Calculated properties

- CaAgF<sub>3</sub> (No. 62): DFT (r2SCAN) rms vibrational amplitude of F in the a direction at 298 K 0.158 Å, root mean square displacement (RMSD) of F along the crystallographic b axis at 298 K 0.175 Å, rms vibrational amplitude of fluorine in the c direction at 298 K 0.160 Å
- Y3ONTe2 (Pnma): DFT (r2SCAN) rms vibrational amplitude of N in the a direction at 298 K 0.092 Å, root mean square displacement (RMSD) of N along the crystallographic b axis at 298 K 0.082 Å, rms vibrational amplitude of nitrogen in the c direction at 298 K 0.080 Å, rms vibrational amplitude of Te in the a direction at 298 K 0.089 Å, root mean square displacement (RMSD) of Te along the crystallographic b axis at 298 K 0.095 Å, rms vibrational amplitude of tellurium in the c direction at 298 K 0.105 Å